Computed values

Crystal	Space group	Method	Energy of formation [eV per atom]
LaY2ScO6	Cm	MACE-MPA-0+D3(BJ) (machine-learned potential)	-3.68